Simulation summary

SrAgIn₄(150) slab [Cmcm, no. 63]
functional: r2SCAN meta-GGA
surface energy per unit area: 0.6 J/m²

WSi [P2₁3, no. 198], spin-orbit: if heavy
functional: Eliashberg theory (on r2SCAN's linear response, with PBEsol's spin-orbit correction)
clean-limit coherence length (r2SCAN, with any SOC correction): 26 nm
superconducting gap variation across the Fermi surface (r2SCAN, SOC-corrected where applicable): 15 %
λ⟨ω²⟩ (r2SCAN, with any SOC correction): 351 meV²

Y₃Ni₂Ga₇ [Cmmm, no. 65]
functional: r2SCAN meta-GGA
theoretical band-gap energy: 0.0 eV

BaAs₂ [Pc, no. 7]
functional: r2SCAN+rVV10
theoretical density: 5.40 g/cm^3
energy above the convex hull of competing phases: -3 meV atom⁻¹
cohesive energy (E_coh): 3.77 eV per atom

PtAlO₄ [I4₁md, no. 109]
functional: r2SCAN meta-GGA
bulk elastic modulus: 244 GPa

Fe₅Co [Cmmm, no. 65]
functional: r2SCAN, with independent particles
optical constant k of the film at 193 nm: 1.64
index of refraction of the film at 193 nm: 0.82
film thickness required to reach an optical density of 3 at 193 nm: 70 nm

CuVO3 [P-1], temperature: 600, bands: hse06, carriers: electrons, doping: 19
functional: perturbation theory (r2SCAN+U)
high-frequency dielectric constant used as input to AMSET: 6.0

Sc₂MgSi₂ [P4/mbm, no. 127]
functional: r2SCAN meta-GGA
theoretical density: 3.04 g/cm^3
energy above the convex hull of competing phases: -11 meV atom⁻¹
cohesive energy (E_coh): 4.53 eV per atom
D(EF): 0.31 per eV per atom

Cu3AsSe2S2 [C2]
functional: r2SCAN meta-GGA
energy width of the hyperbolic regime: 0.00 eV
CIE 1976 a,b chroma: 5
color coordinate L*: 63
colour coordinate a*: 1
CIELAB yellow-blue coordinate b*: -5
solar-weighted absorptance of a planar surface: 66 %

MgZnPtO₄ [Imma, no. 74]
functional: Boltzmann equation in r2SCAN
Wigner coherence term as a fraction of the total lattice thermal conductivity at room temperature (r2SCAN, Boltzmann transport): 0.79 %
ratio of largest to smallest principal lattice thermal conductivity at room temperature from the phonon Boltzmann equation at the r²SCAN level: 1.84
lattice thermal conductivity along the least conductive direction at room temperature (BTE, r2SCAN): 26.79 W/m-K
average phonon broadening relative to mode frequency at room temperature from the BTE with the r2SCAN functional: 0.82 %
r2SCAN BTE lattice thermal conductivity at room temperature, averaged over x, y and z: 34.94 W/m-K
r2SCAN orientationally averaged lattice thermal conductivity κ_lat for 20 nm grains at room temperature: 6.31 W/m-K

CaMg2NiGe3 [C2/m], (10-1) surface, no spin
functional: r2SCAN meta-GGA
surface energy per unit area: 0.8 J/m²

LiNbO3-type ZnSnO₃, temperature: 300, bands: hse06, carriers: electrons, doping: 19
functional: strained cells' stresses (r2SCAN)
longitudinal elastic stiffness given to AMSET: 307 GPa